SnO2:Ce (P42/mnm, 3.12% of Sn sites, [Ce] = 8.6×10²⁰ cm⁻³), neutral dopants on a regular lattice, r2SCAN cell of the dopant-free crystal, SOC off by DFT-r2SCAN (remark: not checked against measurements) => mean energy of the Ce f level in the conduction band (above the valence band edge) 2.78 eV, bottom of the Ce f level in the conduction band (above the valence band edge) 2.38 eV, top of the Ce f level in the conduction band (above the valence band edge) 3.26 eV, filling of the Ce f level in the conduction band 0.0 %, share on Ce of the Ce f level in the conduction band 91 %